La$_{3}$SnO$_{2}$ [I4/mmm]; SOGGA11; calculated energy band gap 0.00 eV